Calculations on the etch step (*O)2SiF2 + HF(g) + HF(g) → (*O)SiF3 + *OH + HF(g) (HF breaking the Si-O back bond, with a second HF as the proton's relay; once the site has reacted with 1 HF) on hydroxylated α-quartz SiO₂(10-10) with 7.6 vicinal silanols nm⁻² (1.31 nm² surface cell) with HSE06-D3(BJ)//r²SCAN+rVV10 (remark: r2SCAN+rVV10 missed its lab check on barriers; a higher saddle may lie on the way) yield an activation barrier relative to the adsorbed reactants of 1.95 eV, a ΔETS vs. isolated reactants of 0.72 eV and a reverse activation barrier with respect to the adsorbed final state of 0.84 eV.